DFT results

DFT-LDA predicts that SnHgCu2Te4 (No. 82) has a formation energy of -0.11 eV per atom.
MACE-MPA-0 (machine-learned potential) predicts that WNiSb2 (No. 194) has a formation energy of 0.25 eV per atom.
DFT-LDA predicts that Ba6Ni5O15 (R32) (remark: doubtful: it includes the strain energy of another functional's geometry) has a formation energy of -2.12 eV per atom.
HSE06 hybrid DFT predicts that CdPdCs2Br6 (No. 139) has a formation energy of -1.28 eV per atom.
r2SCAN+rVV10 predicts that VSn2S3Te3 (No. 156) has a formation energy of -0.42 eV per atom.
r2SCAN meta-GGA gives FeKF6 (No. 148) a formation energy of -2.34 eV per atom.
optB86b-vdW gives SnZrSi4CGe5 (No. 146) (remark: doubtful: it includes the strain energy of another functional's geometry) a formation energy of 0.27 eV per atom.
MS-B86bl predicts that AlCo5 (No. 123) has a formation energy of -0.19 eV per atom.
HSE06 hybrid DFT gives Cu2SiSeS2 (Cc) a formation energy of -0.52 eV per atom.
mBEEF predicts that KInC2O6 (R-3) (remark: doubtful: it includes the strain energy of another functional's geometry) has a formation energy of -1.83 eV per atom.
GGA-PBEsol gives Al3MnY3Si2 (No. 189) a formation energy of -0.64 eV per atom.
GGA-PBEsol predicts that Pb2Ge3HgTe6 (No. 12) has a formation energy of -0.15 eV per atom.